First-principles data

P-3m1 Mg(OH)2(0001) on P42/mnm IrO2(101) by r2SCAN+rVV10 (remark: this method missed its lab check) -> out-of-plane static dielectric constant of the film material (bulk value) 4.10, optical permittivity ε_opt of the film material (bulk crystal, along the film normal) 2.56
Si2N2O(110) [Cmc21] grown on W(100) [Im-3m] by r2SCAN+rVV10 (remark: this method missed its lab check) -> out-of-plane static dielectric constant of the film material (bulk value) 5.92, optical permittivity ε_opt of the film material (bulk crystal, along the film normal) 3.20
BaF2(111) [Fm-3m] grown on Ag(111) [Fm-3m] by r2SCAN+rVV10 (remark: this method missed its lab check) -> out-of-plane static dielectric constant of the film material (bulk value) 7.33, optical permittivity ε_opt of the film material (bulk crystal, along the film normal) 2.30
PbZrO3(001) [Pbam] (distorted by relaxation) grown on RuAl(100) [Pm-3m] by r2SCAN+rVV10 (remark: this method missed its lab check) -> out-of-plane static dielectric constant of the film material (bulk value) 89.1, optical permittivity ε_opt of the film material (bulk crystal, along the film normal) 5.72
CaZrO3(001) [Pnma] grown on Ta(110) [Im-3m] by r2SCAN+rVV10 (remark: this method missed its lab check) -> out-of-plane static dielectric constant of the film material (bulk value) 29.0, optical permittivity ε_opt of the film material (bulk crystal, along the film normal) 4.29
LaYO3(100) [Pnma] grown on WC(10-10) [P-6m2] by r2SCAN+rVV10 (remark: this method missed its lab check) -> out-of-plane static dielectric constant of the film material (bulk value) 27.6, optical permittivity ε_opt of the film material (bulk crystal, along the film normal) 4.32
Pca21 HfO2(100) on Im-3m Mo(100) by r2SCAN+rVV10 (remark: this method missed its lab check) -> out-of-plane static dielectric constant of the film material (bulk value) 18.5, optical permittivity ε_opt of the film material (bulk crystal, along the film normal) 4.67
AlN(10-10) [P63mc] grown on IrO2(110) [P42/mnm] by r2SCAN+rVV10 (remark: this method missed its lab check) -> out-of-plane static dielectric constant of the film material (bulk value) 7.74, optical permittivity ε_opt of the film material (bulk crystal, along the film normal) 4.19
HfO2(001) [P42/nmc] (distorted by relaxation) grown on TiC(100) [Fm-3m] by r2SCAN+rVV10 (remark: this method missed its lab check) -> out-of-plane static dielectric constant of the film material (bulk value) 16.9, optical permittivity ε_opt of the film material (bulk crystal, along the film normal) 4.48
BN(0001) [P63/mmc] grown on ML SnS2 by r2SCAN+rVV10 (remark: this method missed its lab check) -> out-of-plane static dielectric constant of the film material (bulk value) 3.34, optical permittivity ε_opt of the film material (bulk crystal, along the film normal) 2.77
HfO2(110) [Fm-3m] (distorted by relaxation) grown on Au(110) [Fm-3m] by r2SCAN+rVV10 (remark: this method missed its lab check) -> out-of-plane static dielectric constant of the film material (bulk value) 31.9, optical permittivity ε_opt of the film material (bulk crystal, along the film normal) 4.93
HfO2(100) [P42/nmc] (distorted by relaxation) grown on ML InSe by r2SCAN+rVV10 (remark: this method missed its lab check) -> out-of-plane static dielectric constant of the film material (bulk value) 89.9, optical permittivity ε_opt of the film material (bulk crystal, along the film normal) 4.92
MgF2(100) [P42/mnm] grown on Mo2N(001) [I41/amd] by r2SCAN+rVV10 (remark: this method missed its lab check) -> out-of-plane static dielectric constant of the film material (bulk value) 5.29, optical permittivity ε_opt of the film material (bulk crystal, along the film normal) 1.96
Pca21 HfO2(100) on Im-3m Ta(100) by r2SCAN+rVV10 (remark: this method missed its lab check) -> out-of-plane static dielectric constant of the film material (bulk value) 18.5, optical permittivity ε_opt of the film material (bulk crystal, along the film normal) 4.67
Mg(OH)2(0001) [P-3m1] grown on Fe(110) [Im-3m] by r2SCAN+rVV10 (remark: this method missed its lab check) -> out-of-plane static dielectric constant of the film material (bulk value) 4.10, optical permittivity ε_opt of the film material (bulk crystal, along the film normal) 2.56
P21/c ZrO2(110) on Fm-3m Ag(100) by r2SCAN+rVV10 (remark: this method missed its lab check) -> out-of-plane static dielectric constant of the film material (bulk value) 21.6, optical permittivity ε_opt of the film material (bulk crystal, along the film normal) 5.01
R-3m YOF(0001) on Fm-3m Al(100) by r2SCAN+rVV10 (remark: this method missed its lab check) -> out-of-plane static dielectric constant of the film material (bulk value) 11.3, optical permittivity ε_opt of the film material (bulk crystal, along the film normal) 3.11
Fm-3m MgO(100) on Fm-3m Rh(100) by r2SCAN+rVV10 (remark: this method missed its lab check) -> out-of-plane static dielectric constant of the film material (bulk value) 9.38, optical permittivity ε_opt of the film material (bulk crystal, along the film normal) 3.01
BaF2(111) [Fm-3m] grown on ZrN(100) [Fm-3m] by r2SCAN+rVV10 (remark: this method missed its lab check) -> out-of-plane static dielectric constant of the film material (bulk value) 7.33, optical permittivity ε_opt of the film material (bulk crystal, along the film normal) 2.30
C2/m Al2O3(100) on Im-3m Nb(110) by r2SCAN+rVV10 (remark: this method missed its lab check) -> out-of-plane static dielectric constant of the film material (bulk value) 8.03, optical permittivity ε_opt of the film material (bulk crystal, along the film normal) 3.01
HfO2(001) [P42/nmc] (distorted by relaxation) grown on TaC(100) [Fm-3m] by r2SCAN+rVV10 (remark: this method missed its lab check) -> out-of-plane static dielectric constant of the film material (bulk value) 16.9, optical permittivity ε_opt of the film material (bulk crystal, along the film normal) 4.48
SrF2(110) [Fm-3m] grown on Ta(110) [Im-3m] by r2SCAN+rVV10 (remark: this method missed its lab check) -> out-of-plane static dielectric constant of the film material (bulk value) 6.49, optical permittivity ε_opt of the film material (bulk crystal, along the film normal) 2.18
P4/nmm LaOCl(001) on monolayer InSe by r2SCAN+rVV10 (remark: this method missed its lab check) -> out-of-plane static dielectric constant of the film material (bulk value) 10.5, optical permittivity ε_opt of the film material (bulk crystal, along the film normal) 3.95
P41212 SiO2(101) on P-6m2 WC(11-20) by r2SCAN+rVV10 (remark: this method missed its lab check) -> out-of-plane static dielectric constant of the film material (bulk value) 4.01, optical permittivity ε_opt of the film material (bulk crystal, along the film normal) 2.25
P21/c La2Si2O7(011) on monolayer WS2 by r2SCAN+rVV10 (remark: this method missed its lab check) -> out-of-plane static dielectric constant of the film material (bulk value) 11.3, optical permittivity ε_opt of the film material (bulk crystal, along the film normal) 3.26
Pnma CaZrO3(001) on Pm-3m NiAl(110) by r2SCAN+rVV10 (remark: this method missed its lab check) -> out-of-plane static dielectric constant of the film material (bulk value) 29.0, optical permittivity ε_opt of the film material (bulk crystal, along the film normal) 4.29
BN(0001) [P63/mmc] grown on Pt(111) [Fm-3m] by r2SCAN+rVV10 (remark: this method missed its lab check) -> out-of-plane static dielectric constant of the film material (bulk value) 3.34, optical permittivity ε_opt of the film material (bulk crystal, along the film normal) 2.77
La2Zr2O7(110) [Fd-3m] grown on RuAl(110) [Pm-3m] by r2SCAN+rVV10 (remark: this method missed its lab check) -> out-of-plane static dielectric constant of the film material (bulk value) 28.1, optical permittivity ε_opt of the film material (bulk crystal, along the film normal) 4.48
HfZrO4(001) [P21] grown on Mo(100) [Im-3m] by r2SCAN+rVV10 (remark: this method missed its lab check) -> out-of-plane static dielectric constant of the film material (bulk value) 19.9, optical permittivity ε_opt of the film material (bulk crystal, along the film normal) 4.82
HfZrO4(10-2) [P21] grown on Pt(111) [Fm-3m] by r2SCAN+rVV10 (remark: this method missed its lab check) -> out-of-plane static dielectric constant of the film material (bulk value) 20.7, optical permittivity ε_opt of the film material (bulk crystal, along the film normal) 4.86
ZnGa2O4(110) [Fd-3m] grown on Nb(110) [Im-3m] by r2SCAN+rVV10 (remark: this method missed its lab check) -> out-of-plane static dielectric constant of the film material (bulk value) 10.5, optical permittivity ε_opt of the film material (bulk crystal, along the film normal) 3.87
ZnGa2O4(100) [Fd-3m] grown on Mo2N(001) [I41/amd] by r2SCAN+rVV10 (remark: this method missed its lab check) -> out-of-plane static dielectric constant of the film material (bulk value) 10.5, optical permittivity ε_opt of the film material (bulk crystal, along the film normal) 3.87